Simulation summary

ScFeCo2 in R-3m
functional: PBE
magnetization M: 1.14 μB per atom

MnBr2 in #164, in the CoBr2 lattice
functional: PBE
magnetization M: 1.67 μB per atom

orthorhombic VLaO3
functional: r²SCAN+rVV10
magnetization M: 0.40 μB per atom

FeNiB2 in Amm2, +2% uniaxial strain along [010]
functional: vdW-DF-C09
magnetization M: 0.24 μB per atom